First-principles data

Calculations on Ga₂InP₂Sb (space group #8) with HSE06 hybrid DFT (remark: doubtful: it includes the strain energy of another functional's geometry) yield an alloy formation enthalpy from the Cm parent compounds Ga₃P₂Sb and In₃P₂Sb of 18.48 meV/atom.